DFT results

At the r²SCAN ΔSCF on r²SCAN+rVV10 geometries level, a surface Ta atom (bonded to 5 N, and to C of the adsorbate; 0.6 Å below the adsorbate-free surface's top heavy atom; one of 2 alike) beside intact adsorbed CoCp2 on bare cubic TaN(100), distorted (coverage 0.65 per nm²) (remark: its lab check passed, but had no case like this; the thin slab distorts; the surface is metastable, as it has a lower form; partly dissociated, with a bond stretched by over 18%; the slab is probably too thin, so it may be 0.4 eV off; its calibration, in a metal, may not carry over) shows a Ta 4f7/2 binding energy (referenced to the Fermi level, calibrated to one measured line) of 23.82 eV.

At the RPBE ΔSCF on r²SCAN+rVV10 geometries level, a surface Ta atom (bonded to H and 10 Ta, and to C of the adsorbate; 0.1 Å above the adsorbate-free surface's top heavy atom) beside intact adsorbed SiMe3(NHSiMe3) on clean Ta(110) (adsorbed at a surface density of 0.81 × 10¹⁴ per cm²) (remark: its lab check passed, but had no case like this) shows a Ta 4f7/2 binding energy (referenced to the Fermi level, calibrated to one measured line) of 22.02 eV and a Ta 4f7/2 binding energy shift relative to the substrate peak of 0.45 eV.